First-principles data

PtNi6Au [P4/mmm], -2.25% biaxial strain in the (001) plane; SevenNet-0 (machine-learned potential); mean atomic volume 12 A^3/atom